Calculated properties

When CdSnF4 in Aem2 is calculated with r2SCAN+rVV10, the volume is 14.7 Å³/atom.